Simulation summary

At the r2SCAN meta-GGA level, a-InGaZnO4 containing one V_O (cooling rate = 270 K/ps) (N = 168 atoms, sample 7, EF − E_CBM = 0, with respect to ½O2) (remark: a learned potential made the glass; not checked against measurements) shows a formation energy at the most stable site (charge 0) of 2.75 eV.

According to DD-PBE0, interstitial H in amorphous In-Ga-Zn oxide (In:Ga:Zn = 1:1:2) (162-atom sample no. 1, Fermi level at the conduction band minimum, against ½H2) (remark: a learned potential made the glass; not checked against measurements) has a formation energy at the most stable site (charge +1) of -0.41 eV and a formation energy at the most stable site (charge -1, counting only the hydride at -1) of 0.20 eV.